Calculated properties

ordered Sc₀.₅In₀.₂₅Al₀.₂₅N [No. 47], under an applied pressure of 15 GPa; PBEsol; mean electron effective mass: 0.25 electron masses
cubic SrTiO₃, under an applied pressure of 6 GPa; TPSS; calculated smallest direct gap: 2.508 eV [measured: SrTiO3 (cubic perovskite, Pm-3m) at ambient pressure: smallest direct gap = 3.75 eV]
CdHgTe2 [P3m1]; r²SCAN (remark: doubtful: the gap is so narrow that the bands may be inverted); mean electron effective mass: 0.03 electron masses
LiH₂N [No. 113]; MACE-MPA-0+D3(BJ) (machine-learned potential); energy relative to the I-4 structure: 21.17 meV/atom
CsCl-type MgAg; PBE; elastic constant C44: 54.08 GPa [measured: C44 = 49.4 GPa (beta', single crystal, 200 K)]
MgSnN2 [I-42d]; PW91; formation energy: -0.36 eV per atom
HfTi4N5 [Immm]; PBE; density of states within about 0.2 eV of the Fermi level: 0.419 states/eV per atom
Hf₂TiSe₄Te₂ [No. 156], under biaxial strain of +0.8% in the (0001) plane; PBE+D3(BJ); energy relative to the unstrained cell: 0.959 meV/atom; mean in-plane stress, positive in tension: 0.836 GPa
ordered TiSi₀.₅Ge₀.₅ [No. 187], under biaxial strain of -2.4% in the (0001) plane; LDA; volume: 16.2 Å³ per atom
Sn₂GeC [No. 24], under biaxial strain of +1.2% in the (001) plane; PET-OMAD-S (machine-learned potential); volume: 21.1 Å³ per atom
PbGeO₂ [No. 8]; LDA (remark: doubtful: it includes the strain energy of another functional's geometry); formation energy: -1.25 eV per atom
Sc3InN4 [Cmmm], -2% uniaxial strain along [001]; PBE; volume: 11.7 Å³ per atom